Computed values

DFT (PBE) predicts that NbTa3Si4 [Pmm2, No. 25] has an electronic density of states near the Fermi level (within about 0.2 eV) of 0.373 states/eV per atom.
AM05 predicts that ThRu3Si2 [P6/mmm, No. 191] (+1% biaxial strain in the (11-20) plane) has an electronic density of states near the Fermi level (within about 0.2 eV) of 0.660 states/eV per atom.
revPBE gives SbIn [C2/m, No. 12] an electronic density of states near the Fermi level (within about 0.2 eV) of 0.571 states/eV per atom and an average vF of 10.43 10⁵ m/s.
optB88-vdW gives niobium(IV) sulfide [P-3m1, No. 164] (+3% biaxial strain in the (0001) plane) an electronic density of states near the Fermi level (within about 0.2 eV) of 0.748 states/eV per atom, an average vF of 3.760 10⁵ m/s, an energy relative to the unstrained structure of 19.95 meV per atom and a mean in-plane normal stress in the tension-positive convention of 4.981 GPa.
DFT (PBE) predicts that Zn2PbSn [Pm, No. 6] (on the lattice of Zn2PbBi) has an electronic density of states near the Fermi level (within about 0.2 eV) of 0.440 states/eV per atom and an average vF of 10.18 10⁵ m/s.
DFT-LDA gives fluorite-type Al2Cu an electronic density of states near the Fermi level (within about 0.2 eV) of 0.271 states/eV per atom and an average vF of 11.58 10⁵ m/s.
r2SCAN meta-GGA gives Ta4Nb2N3 [C2/m, No. 12] an electronic density of states near the Fermi level (within about 0.2 eV) of 0.337 states/eV per atom.
revPBE gives CoZrP2 [P4/nmm, No. 129] (+1% uniaxial strain along [001]) an electronic density of states near the Fermi level (within about 0.2 eV) of 0.617 states/eV per atom.
PBE+D3(BJ) predicts that PbGeCS [P3m1, No. 156] (-1% biaxial strain in the (0001) plane) (remark: doubtful) has an electronic density of states near the Fermi level (within about 0.2 eV) of 0.102 states/eV per atom.
Experimentally, InP (F-43m) has a shear modulus of 34 GPa. Experimentally, InP (zincblende, F-43m) has a Young's modulus of 93.8 GPa (isotropic polycrystal average). DFT (PBEsol) predicts that indium monophosphide [P-6m2, No. 187] has an electronic density of states near the Fermi level (within about 0.2 eV) of 0.477 states/eV per atom, an average vF of 8.827 10⁵ m/s, a G_VRH of 25.49 GPa, a Hill-averaged Young's modulus of 68.26 GPa and a total energy with respect to the R-3m structure of 245.1 meV per atom.
DFT (PBEsol) predicts that Al4Sb3N [P-43m, No. 215] has an electronic density of states near the Fermi level (within about 0.2 eV) of 0.382 states/eV per atom.
DFT (PBE) predicts that B2 YZn [Pm-3m] has an electronic density of states near the Fermi level (within about 0.2 eV) of 1.132 states/eV per atom and an average vF of 2.947 10⁵ m/s.